formula & system & theory & remark & result \\
\hline
a-SiO$_2$ bearing 4.1 Si–CH$_3$ groups per nm² & one impact of a neutral 35 eV Ar atom, incident along the normal, on a line that passes 0.98 Å from H 1.2 Å above the top and 1.54 Å from H 1.4 Å above the top, slab at 0 K & r²SCAN molecular dynamics & one trajectory, not a mean; a learned potential made the glass & max. Ar depth relative to the highest host atom (positive below, negative above) 4.56 angstrom; projectile–C d$_{min}$ over the whole run 2.01 angstrom; projectile–H d$_{min}$ over the whole run 1.73 angstrom; projectile–O d$_{min}$ over the whole run 2.03 angstrom; projectile–Si d$_{min}$ over the whole run 1.83 angstrom \\
clean Cu(111) & one impact of a neutral 50 eV Ar atom, incident at 75° from the normal, on a line that passes 1.68 Å from Cu at the top and 0.98 Å from Cu at the top, slab at 0 K & r²SCAN molecular dynamics & one trajectory, not a mean & max. Ar depth relative to the highest host atom (positive below, negative above) -1.64 angstrom; projectile–Cu d$_{min}$ over the whole run 1.72 angstrom; highest single-atom copper recoil energy in the target 1.15 eV \\